First-principles data

Q: What does B3LYP-D4/C-PCM with no outer waters give for aqueous-phase [In(C2H6O7P2)(OH)(H2O)3] (octahedral, singlet, ligand bound by 2 phosphoryl O, protonated at alcohol O and phosphoryl O ×2; ligand, in any protonation state: 1-hydroxyethane-1,1-diphosphonate)?
A: The shortest bond length from In to the ligand's phosphoryl O is 2.176 Å, the longest bond length from In to the ligand's phosphoryl O is 2.183 Å, the bond distance between indium and the hydroxyl oxygen is 2.095 angstrom, the shortest indium–water bond length is 2.233 angstrom and the maximum In–O(water) bond length is 2.245 angstrom.